Calculations on a free-standing (100) film of 3 cation layers cut from polar orthorhombic (Pca21) ZrO2 (polar axis c, bare) with r2SCAN+rVV10 (remark: not checked against measurements) yield an energy of the parent bulk crystal relative to the bulk monoclinic (P21/c) phase of 34.8 meV per cation.

Calculations on a free-standing rhombohedral (R3) HfO2(111) slab with 5 cation layers (indexed on a 5.1 × 5.1 × 5.1 Å cell, with 1 × (OH⁻ added on the positive face and H⁺ added on the negative face) per 44 Å² cell, faces named by its polarization as cut) with LDA on r2SCAN+rVV10 geometries (remark: not checked against measurements) yield an energy of the parent bulk crystal relative to the bulk monoclinic (P21/c) phase of 182.9 meV per cation.

Calculations on a free-standing (110) slab of tetragonal (P42/nmc) Hf0.5Zr0.5O2 with 5 cation layers (indices in the a, b, c = 3.6, 3.6, 5.2 Å setting, Hf/Zr alternating plane by plane, adsorbate-free) with r2SCAN+rVV10 (remark: not checked against measurements) yield an energy of the parent bulk crystal relative to the bulk monoclinic (P21/c) phase of 94.9 meV per cation.